r2SCAN+SOC gives As substituting for Si (next to 6 Mo, 3 Si and 1 Ti) in Ti2Mo4Si5 [C2/c] (1 in 20) (remark: doubtful: it includes the strain energy of another functional's geometry) a substitution energy of 0.82 eV.